Computed values

According to PBEsol, triclinic PbSnBe2PAs3 [P1, triclinic] has a V/N of 21.8 Å³ per atom.